Q: What does r2SCAN+rVV10 give for Mo₆ThSe₃S₅ in R3, no. 146?
A: The theoretical density is 7.00 g/cm^3, the energy above the lowest-energy combination of other phases is 12 meV/atom and the cohesive energy per atom is 5.41 eV/atom.

Task: estimate the DFT (r2SCAN) result for indium germanate in Fd3̄m, no. 227.
Answer: theoretical density 6.98 g/cm^3, energy above the lowest-energy combination of other phases -8 meV/atom and cohesive energy per atom 4.76 eV/atom

Task: estimate the DFT (r2SCAN) result for In₃Hf₂Sc₇Sr₂C₂O₂N in P4mm, no. 99.
Answer: heat of formation -1.3 eV/atom

Task: estimate the r2SCAN+rVV10 result for ThGeS₄ in P2₁/c, no. 14.
Answer: atomic volume 25 Å³/atom